At the BEEF-vdW on rev-vdW-DF2 geometries level, an ordered monolayer of the carboxylic acid C12H22O2 (R-COOH → RCOO* + H*, R = undec-10-enyl, H* on a surface anion) on clean Cu2O(111) surface (3.23 molecules per nm², 1 per cell) (remark: not checked against measurements; a non-stoichiometric surface may be more stable; protons moved, so the layer isn't quite the equation's product; includes a rearrangement of the surface) shows a SAM formation energy per molecule vs the unfunctionalized surface and gas-phase precursor (negative if exothermic) of -1.98 eV. According to BEEF-vdW on rev-vdW-DF2 geometries, an ordered monolayer of the silanetriol C12H12O3Si (O-H* + R-Si(OH)3 → O-Si(OH)2R* + H2O, R = biphenyl-4-yl) on hydroxylated α-Al2O3(0001), with 15.3 bridging OH per nm² (3.41 molecules per nm², 2 per cell) (remark: not checked against measurements; the silanes aren't cross-linked) has a SAM formation energy per molecule vs the unfunctionalized surface and gas-phase precursor (negative if exothermic) of -0.18 eV. At the optB88-vdW on rev-vdW-DF2 geometries level, an ordered monolayer of the phosphonic acid C4H11O3P (R-PO(OH)2 → RPO3H* + H*, R = butyl, H* on a surface anion) on anatase-type TiO2 with a clean exposed (101) plane (2.58 molecules per nm², 1 per cell) (remark: not checked against measurements) shows a SAM formation energy per molecule vs the unfunctionalized surface and gas-phase precursor (negative if exothermic) of -2.81 eV. According to r2SCAN+rVV10 on rev-vdW-DF2 geometries, an ordered monolayer of the thiol C6H6S (R-SH → RS* + H*, R = phenyl, H* on a surface anion) on bare monoclinic HfO2(-111) (4.58 molecules per nm², 2 per cell) (remark: not checked against measurements; protons moved, so the layer isn't quite the equation's product) has a SAM formation energy per molecule vs the unfunctionalized surface and gas-phase precursor (negative if exothermic) of -1.50 eV. At the optB88-vdW on rev-vdW-DF2 geometries level, an ordered monolayer of the alkyne C10H18 (R-C≡CH → RCC* + ½ H2, R = octyl) on clean Cu(100) (4.51 molecules per nm², 2 per cell) (remark: not checked against measurements) shows a SAM formation energy per molecule vs the unfunctionalized surface and gas-phase precursor (negative if exothermic) of -1.79 eV. According to BEEF-vdW on rev-vdW-DF2 geometries, an ordered monolayer of the alcohol C8H18O (R-OH → RO* + ½ H2, R = octyl) on clean W(110) (3.54 molecules per nm², 1 per cell) (remark: not checked against measurements) has a SAM formation energy per molecule vs the unfunctionalized surface and gas-phase precursor (negative if exothermic) of -1.73 eV and a bare-surface work function Φ_0 of 5.05 eV. At the BEEF-vdW on rev-vdW-DF2 geometries level, an ordered monolayer of the carboxylic acid C3H6O2 (R-COOH → RCOO* + ½ H2, R = ethyl) on clean TiN(100) surface (3.2 molecules per nm², 2 per cell) (remark: not checked against measurements) shows a SAM formation energy per molecule vs the unfunctionalized surface and gas-phase precursor (negative if exothermic) of -2.15 eV and a bare-surface work function Φ_0 of 3.14 eV. At the r2SCAN+rVV10 on rev-vdW-DF2 geometries level, an ordered monolayer of the sulfonic acid C18H38O3S (R-SO3H → RSO3* + ½ H2, R = octadecyl) on clean Ru(0001) (3.97 molecules per nm², 1 per cell) (remark: not checked against measurements) shows a SAM formation energy per molecule vs the unfunctionalized surface and gas-phase precursor (negative if exothermic) of -3.59 eV and a bare-surface work function Φ_0 of 5.17 eV.